gas-phase dissociative ionization e⁻ + EtOH → CH3CHOH + H⁺ + 2 e⁻, parent molecule: ethanol by CCSD(T)//ωB97X-D3(BJ) → thermochemical threshold energy at 0 K 17.62 eV
the gas-phase dissociative electron attachment e⁻ + MoFCl3 → MoCl3⁻ + F by r2SCAN-D4//ωB97X-D3(BJ) (remark: not checked against measurements) → thermochemical threshold energy at 0 K 2.56 eV
electron-impact ion-pair formation from gas-phase RhOI giving RhI⁺ and O⁻ by r2SCAN-D4//ωB97X-D3(BJ) (remark: not checked against measurements; includes a large, rough spin-orbit shift; a ground state's spin is unsure) → thermochemical threshold energy at 0 K 10.88 eV
gas-phase dissociative electron attachment e⁻ + Ge(OEt)4 → Ge(OEt)3 + OEt⁻ by B2GP-PLYP-D3(BJ)//ωB97X-D3(BJ) (remark: not checked against measurements) → thermochemical threshold energy at 0 K 2.36 eV
the gas-phase dissociative electron attachment e⁻ + ZrMe2 → ZrMe⁻ + CH3 by CCSD(T)//ωB97X-D3(BJ) (remark: not checked against measurements; a ground state's spin is unsure) → thermochemical threshold energy at 0 K 2.15 eV
gas-phase dissociative ionization e⁻ + AlMe(SMe) → Al(SMe) + CH3⁺ + 2 e⁻ by ωB97M-V//ωB97X-D3(BJ) (remark: not checked against measurements) → thermochemical threshold energy at 0 K 11.33 eV
dissociative electron attachment to gas-phase InBr3(CO) yielding InBr2(CO)⁻ + Br by CCSD(T)//ωB97X-D3(BJ) (remark: not checked against measurements) → thermochemical threshold energy at 0 K -0.01 eV
gas-phase ion-pair formation e⁻ + BiMe3 → BiMe2⁺ + CH3⁻ + e⁻ by CCSD(T)//ωB97X-D3(BJ) (remark: not checked against measurements) → thermochemical threshold energy at 0 K 9.23 eV